Formula  Space group  Method  Average volume per atom [Å^3/atom]
YV₂Al₄  No. 139  r2SCAN  17.1
PbCo₂(AsO₄)₂  No. 148  r2SCAN+U  12.3